{"formula": "hexagonal vanadium disilicide (VSi2)", "sg": "P6222, No. 180", "case": "interstitial He atom, lowest-energy site, He coordinated by 1 V and 2 Si", "xc": "DFT (r2SCAN)", "minimum He-V distance [Å]": 1.70, "minimum He-Si distance [Å]": 1.89, "d(He–nearest ideal Si site) [Å]": 1.43}